Calculated properties

r2SCAN gives CuGa2PSe2 (space group I-4m2) (in the unit cell of CuGa2AsSe2) a mean distance to the closest neighbouring atom of 2.413 Å and a ⟨d⟩ from the P site to its 4 NNs of 2.397 Å.